Crystal	Space group	Case	Functional	Remark	Result
Ba3(BO3)As	P63/mmc	-	r2SCAN	-	percentage lattice strain Δa/a at 1% volume dilatation 0.21; Δc/c0 in percent at a ΔV/V0 of 1% 0.59
LaAu2(SO4)4	C2/m	-	r2SCAN and HSE06	-	ε∞ 2.97; ionic contribution to the dielectric constant 4.24; refractive index n 1.72; birefringence 0.303; normal-incidence reflectance below the band gap 0.070; electronic contribution to the polarizability 32.3 Å³ per formula unit
half-Heusler TiRhSb	F-43m	-	r2SCAN	signs depend on the cell's orientation	clamped-ion electro-optic coefficient r41 -0.18 pm/V
CsYZnTe3	Cmcm	-	r2SCAN+rVV10 and r2SCAN	-	wavenumber of the most intense infrared band 146 cm-1; maximum IR mode intensity 345 km/mol; total infrared absorption intensity 983 km/mol; maximum polar LO phonon wavenumber 203 cm-1
Sr2CuZn2P3	P63/mmc	-	r2SCAN	-	F_vib(50 K) 33 meV/atom; F_vib(100 K) 29 meV/atom; F_vib(200 K) 11 meV/atom; F_vib(298 K) -17 meV/atom; F_vib(600 K) -148 meV/atom; F_vib(1000 K) -380 meV/atom
BaSi2P2	P42mc	-	r2SCAN	-	hole Fröhlich coupling constant 0.573; polaron binding energy for holes 14 meV; hole-polaron mass m_pol 0.35 m_e; mean LO phonon frequency ωLO 24 meV
AuAlTe2	Ibam	holes in the valence band	r2SCAN + spin-orbit coupling	-	Seebeck coefficient at 300 K and a carrier concentration of 1e+18 cm⁻³ 403 uV/K; Seebeck coefficient at 300 K and a carrier concentration of 1e+19 cm⁻³ 213 uV/K; Seebeck coefficient at 300 K and a carrier concentration of 1e+20 cm⁻³ 68 uV/K; Seebeck coefficient at 300 K and a carrier concentration of 1e+21 cm⁻³ 27 uV/K
PbTi2O5	Pmmn	-	r2SCAN	-	position of the strongest Raman peak 865 cm-1; percentage share of the strongest Raman line in the spectrum's area 28; scattering efficiency of the strongest Raman line 710 ×10⁻⁹ per cm per sr; combined scattering efficiency of all Raman-active modes 2600 ×10⁻⁹ per cm per sr; average electronic dielectric constant 4.84
Y3O3Se	R-3	temperature: 600 K	r2SCAN	-	κ_lat 4.8 W/(m·K); monoisotopic lattice thermal conductivity 4.8 W/(m·K); lattice thermal conductivity of a polycrystal with 100 nm grains 3.4 W/(m·K); lattice thermal diffusivity αL 2.2 mm²/s; isochoric heat capacity Cv 2.19 MJ/(m³ K); heat-capacity-weighted phonon–phonon linewidth in per cent of frequency 2.8
ScAlSe3	Ama2	-	r2SCAN + spin-orbit coupling	-	carrier concentration n = p in the undoped material at 900 K 3.1e+15 cm^-3
NaYO2	C2/c	at 300 K	r2SCAN	-	κ_lat 5.5 W/(m·K); monoisotopic lattice thermal conductivity 5.5 W/(m·K); lattice thermal conductivity of a polycrystal with 100 nm grains 3.9 W/(m·K); lattice thermal diffusivity αL 2.2 mm²/s; isochoric heat capacity Cv 2.57 MJ/(m³ K); heat-capacity-weighted phonon–phonon linewidth in per cent of frequency 2.1
Ca2HfTiO6	P21/c	at 300 K	r2SCAN	-	median mean free path Λ of thermal energy carriers 25 nm; κ-weighted median phonon speed 3.3 km/s; median lifetime of heat-carrying phonons 6.1 ps